Computed values

Formula  Symmetry  Case  Functional  Remark  Result  lab value
titanium oxyfluoride  C2/c, no. 15  on the lattice of VOF2  r²SCAN  -  mean distance to the nearest neighbour 1.889 Å; mean distance from the Ti site to its 6 nearest neighbours 1.910 Å  -
Cu2GaNi3  Cmmm, no. 65  +3% uniaxial strain along [001]  GGA-PBEsol  -  computed band gap 0.00 eV  -
Sn2VSe5S  Cm  -  rev-vdW-DF2  -  formation energy -0.44 eV/atom  -
HKNaP  P3m1, no. 156  -  HSE  -  electron effective mass 0.29 m_e  -
NbNi2Zn3  P4/mmm, no. 123  -  HISS  -  density of states within about 0.2 eV of the Fermi level 0.339 states/eV per atom  -
CdTe2Zn  P-4m2, no. 115  -3% uniaxial strain along [110]  bond-order (force field)  -  volume 30.3 Å³/atom  -
Sn3Ge12Pb  P3m1  -  MACE-MPA-0 (machine-learned potential)  -  shear modulus (Hill average) 26.27 GPa; Young's modulus (Hill average) 68.38 GPa; elastic constant C11 92.85 GPa; elastic constant C12 42.71 GPa; elastic constant C13 34.11 GPa; elastic constant C33 109.5 GPa  -
CdPb4SSe4  I4/m, no. 87  -  PET-MAD-S 1.6 (machine-learned potential)  -  shear modulus (Hill average) 22.20 GPa; Young's modulus (Hill average) 57.87 GPa; elastic constant C11 91.87 GPa; elastic constant C12 43.13 GPa; elastic constant C13 16.18 GPa; elastic constant C33 107.7 GPa  -
D03-ordered triiron aluminide  -  +1.5% uniaxial strain along [110], other dimensions held  r²SCAN  -  computed band gap 0.00 eV  unstrained Fe3Al (Fm-3m): band gap = 0 eV (metallic, no gap)
CuAsN2  Fdd2  I-4 order  WC  doubtful: it includes the strain energy of another functional's geometry  energy relative to the I-42d order -0.013 meV/atom  -
B2CrV  P-1, no. 2  -  SevenNet-0 (machine-learned potential)  -  shear modulus (Hill average) 100.5 GPa; Young's modulus (Hill average) 270.0 GPa; highest zone-centre vibration of the computed cell 736.0 cm⁻¹; energy relative to the C2/m order 1.884 meV/atom; Poisson's ratio (Hill average) 0.343; longitudinal speed of sound in a polycrystal 8.442 km/s  -
Ni4ReY  F-43m, no. 216  -  HSE  -  computed band gap 0.00 eV  -
C4H7I2NTe2  Cc, no. 9  +2.4% uniaxial strain along [001]  SevenNet-l3i5 (machine-learned potential)  -  volume 20.0 Å³/atom  -
silver thiogallate  R-3m, no. 166  -  HISS  -  computed band gap 2.13 eV  AgGaS2 (I-42d): band gap = 2.73 eV
BiPPt16  C2/m, no. 12  -  GGA-PBEsol  -  formation energy 0.01 eV/atom  -
Ca3O3Se4Ta2  P63, no. 173  on the lattice of Ca3Ta2O3S4  r²SCAN  -  computed band gap 0.00 eV  -